Simulation summary

hybrid DFT (HSE06) run on a Si vacancy near the interface of HfO2/SiO2 on Si(110), 6.5 Å into the Si from interface 1, the upper (110) face of Si against SiO2, at a site bonded to 4 Si (remark: one site in one model; this method missed its lab check) finished: a_iso (29Si, atom with the most spin, q = +1) = -218.0 MHz
hybrid DFT (HSE06) run on O vacancy with added NH near the interface of SiO2 on the polar faces of 4H-SiC (model 3), 0.8 Å into the amorphous SiO2 from interface 1, the Si face, (0001), of 4H-SiC against SiO2 (remark: one site in one model; the passivant doesn't stay bonded at the defect; its rebonding leaves an atom further out short of a bond; this method missed its lab check) finished: a_iso (29Si, atom with the most spin, q = -1) = -647.4 MHz